Crystal, Case, Method, Mean length of its H-Cu bonds to the surface before the kick [Å], pre-kick Bader charge of the kicked H [e], Average Bader charge on the bonded Cu neighbours prior to recoil [e]
"(111) surface of copper, initially bare, with 27.3 hydrogen atoms added per square nanometer", "recoil ejection of H from the surface, kick along the outward normal to the H atom, which has 3 H-Cu bonds to the surface and is outermost, 0.66 nm² cell at 0 K", r2SCAN, 1.69, -0.24, 0.33